Within r2SCAN+rVV10//rev-vdW-DF2, SiH3SiHSiH3 adsorbed on C54-TiSi2(111) with Si termination (remark: the same calculation in rev-vdW-DF2 missed its lab check) is found to have a formation energy ΔE_f with respect to gaseous SiH4 and H2 of -0.67 eV.
Within HISS, near-interface C_Si in SiO2/4H-SiC (polar faces) (0.8 Å into the 4H-SiC from interface 1, the Si face, (0001), of 4H-SiC against SiO2, at a site bonded to 3 C + 1 O, Fermi level at the VBM of 4H-SiC, against graphite and Si) (remark: one site in one model; not converged with the cell's size; not checked against measurements) is found to have a formation energy of the -2 charge state of 12.10 eV.
Within optB88-vdW//rev-vdW-DF2, cyclo[CH(SiH)CHCHCHCH] adsorbed on Sc/Si-terminated ScSi(010) (axes c < a < b) (remark: the same calculation in rev-vdW-DF2 missed its lab check; the program warned about an electronic state) is found to have a formation energy relative to SiH4(g), CH4(g) and H2(g) of 4.43 eV.
Within optB88-vdW//rev-vdW-DF2, CH2NC adsorbed on Ni-terminated δ-Ni2Si(100) (axes b < a < c) (remark: the same calculation in rev-vdW-DF2 missed its lab check) is found to have a formation energy relative to CH4(g), NH3(g) and H2(g) of 3.20 eV.
Within rev-vdW-DF2, CH3CH2C adsorbed on Mo/Si-terminated tetragonal MoSi2(110) (remark: this method missed its lab check) is found to have a formation energy ΔE_f with respect to gaseous CH4 and H2 of 1.45 eV.
Within r2SCAN meta-GGA, the molecular N2 interstitial defect in low-density a-InGaZnO4 (4.75 g/cc) (mean for sites next to voids, Fermi energy at the conduction band edge, with respect to gaseous N2) (remark: a learned potential made the glass; not checked against measurements; without dispersion) is found to have an energy required to form the defect in charge state 0 of -0.21 eV.
Within optB88-vdW//rev-vdW-DF2, CH3CCH2 adsorbed on (111)-oriented NiSi with Ni/Si termination after predeposition of 13.0 Si atoms/nm² (surface cell area 1.16 nm²) (remark: the same calculation in rev-vdW-DF2 missed its lab check on clean surfaces) is found to have a formation energy ΔE_f with respect to gaseous CH4 and H2 of 1.50 eV and a change in adsorption energy relative to the clean surface (positive = weaker binding) of 0.15 eV.
adsorbed CH3N(C)CHCN(C)CH3 on Co(0001) was studied in rev-vdW-DF2 (remark: this method missed its lab check), where its formation energy relative to CH4(g), NH3(g) and H2(g) equals 7.23 eV.
SiF2I surface species on a NiSi2(111) slab with silicon termination was studied in RPBE//rev-vdW-DF2 (remark: the same calculation in rev-vdW-DF2 missed its lab check), where its energy of formation from HF(g), SiH4(g), HI(g) and H2(g) equals -3.06 eV.
Within RPBE//rev-vdW-DF2, adsorbed CNC(CH3)(O)NC on Ni(111) (remark: the same calculation in rev-vdW-DF2 missed its lab check) is found to have an energy of formation from CH4(g), NH3(g), H2O(g) and H2(g) of 8.47 eV.
Within r2SCAN+rVV10//rev-vdW-DF2, adsorbed SiH2F on Rh(211) (remark: the same calculation in rev-vdW-DF2 missed its lab check; a bond is so stretched that an adsorbate may be little more than its pieces; some starts fell apart, so it may be short-lived; the slab's lower magnetic state isn't used) is found to have a formation energy relative to HF(g), SiH4(g) and H2(g) of -3.40 eV.
Rh(cyclo[CCHCHCHCH])(CO)2 adsorbed on Si-terminated MnP-type RhSi(011) (axes b < a < c) was studied in rev-vdW-DF2 (remark: this method missed its lab check), where its energy of formation from Rh(s), CH4(g), H2O(g) and H2(g) equals 8.07 eV.
Cl-doped amorphous In-Zn-O (one Cl_O, In:Zn = 1:1) (Fermi level at the conduction band edge, reference states ½Cl2 and ½O2, oxygen site with original nearest neighbors Zn (1.93 Å) and In (2.11, 2.13, 2.62 Å)) was studied in DD-PBE0 (remark: a learned potential made the glass; not checked against measurements; one site in one model; in a larger cell the conduction band may take its electrons; includes a lasting rearrangement of the glass), where its energy required to form the defect in charge state -1 equals 2.70 eV.
O interstitial in 1:1:2 (In:Ga:Zn) amorphous In-Ga-Zn oxide (at a site where it rests at charge 0 as a peroxide ion, with O bonded to Ga at 1.97 Å, Ga at 2.05 Å, and O bonded to Ga at 1.92 Å, Zn at 1.95 Å, Fermi level at the conduction band minimum, against ½O2) was studied in DD-PBE0 (remark: a learned potential made the glass; not checked against measurements, and a related check on crystals missed; one site in one model), where its energy required to form the defect in charge state 0 equals 0.76 eV.
Within RPBE//rev-vdW-DF2, surface-bound CH3C(CH2)NCCH3 on aluminum-terminated θ-CuAl2(001) (remark: the same calculation in rev-vdW-DF2 missed its lab check) is found to have a formation energy relative to CH4(g), NH3(g) and H2(g) of 5.76 eV.
adsorbed WO(OH)Cl2 on W(110) was studied in optB88-vdW//rev-vdW-DF2 (remark: the same calculation in rev-vdW-DF2 missed its lab check; some starts fell apart, so it may be short-lived), where its energy of formation from W(s), HCl(g), H2O(g) and H2(g) equals -5.18 eV.
interstitial O in amorphous In-Ga-Zn oxide (In:Ga:Zn = 4:1:1) (at a site where it rests at charge 0 as a peroxide ion, with O bonded to In at 2.32 Å, In at 2.35 Å, Zn at 2.49 Å, and O bonded to In at 2.24 Å, In at 2.27 Å, In at 2.62 Å, Fermi level at the conduction band minimum, against ½O2) was studied in HSE06 hybrid DFT (remark: a learned potential made the glass; not checked against measurements, and a related check on crystals missed; a single hole may be bound too weakly; one site in one model; includes a lasting rearrangement of the glass), where its energy required to form the defect in charge state -1 equals 0.39 eV.
Within r2SCAN+rVV10//rev-vdW-DF2, CH3C(CH)CH/Al3Sc(111) with mixed Al/Sc termination (remark: the same calculation in rev-vdW-DF2 missed its lab check) is found to have a formation energy ΔE_f with respect to gaseous CH4 and H2 of 3.49 eV.
Within r2SCAN meta-GGA, F_O in amorphous In-Ga-Zn-O (In:Ga:Zn = 1:3:6) (Fermi level at the conduction band edge, reference states ½F2 and ½O2, oxygen site with original nearest neighbors Ga (1.93 Å) and Zn (1.96, 1.99, 2.05 Å)) (remark: a learned potential made the glass; not checked against measurements; one site in one model) is found to have an energy required to form the defect in charge state +1 of -0.74 eV.
Within rev-vdW-DF2, adsorbed CHCC on Ir(211) (remark: this method missed its lab check) is found to have a formation energy ΔE_f with respect to gaseous CH4 and H2 of 3.44 eV.
Within HSE06 (relaxed in HSE06), interstitial O in non-crystalline Ga-Zn oxide of metal ratio Ga:Zn = 5:1 (at a site where it rests at charge 0 as a peroxide ion, with O bonded to Ga at 1.82 Å, and O bonded to Zn at 1.92 Å, Ga at 1.92 Å, Fermi level at the conduction band minimum, against ½O2) (remark: a learned potential made the glass; not checked against measurements, and a related check on crystals missed; one site in one model) is found to have an energy required to form the defect in charge state 0 of 1.39 eV, an energy required to form the defect in charge state -1 of -0.24 eV and an energy required to form the defect in charge state -2 of -2.14 eV.
interstitial O in amorphous In-Ga oxide (In:Ga = 1:2) (at a site where it rests at charge 0 as a peroxide ion, with O bonded to Ga at 1.95 Å, In at 2.36 Å, and O bonded to Ga at 1.91 Å, In at 2.17 Å, Fermi level at the conduction band minimum, against ½O2) was studied in HISS (remark: a learned potential made the glass; not checked against measurements, and a related check on crystals missed; one site in one model; includes a lasting rearrangement of the glass), where its energy required to form the defect in charge state -2 equals -2.19 eV.
F on O's site in amorphous Ga-Zn oxide (Ga:Zn = 1:1) (at an O site originally bonded to Ga at 1.91 Å, Zn at 1.98 Å, Zn at 2.00 Å, Zn at 2.02 Å, Fermi level at the conduction band minimum, against ½F2 and ½O2) was studied in HSE06 hybrid DFT (remark: a learned potential made the glass; not checked against measurements; one site in one model), where its energy required to form the defect in charge state +1 equals -0.58 eV and its energy required to form the defect in charge state -1 equals 0.82 eV.
F on O's site in amorphous In-Ga oxide (In:Ga = 1:1) (at an O site originally bonded to Ga at 1.88 Å, Ga at 1.90 Å, In at 2.18 Å, Fermi level at the conduction band minimum, against ½F2 and ½O2) was studied in r2SCAN meta-GGA (remark: a learned potential made the glass; not checked against measurements; one site in one model; may include the glass's own relaxation), where its energy required to form the defect in charge state +1 equals -0.48 eV and its energy required to form the defect in charge state -1 equals 1.03 eV.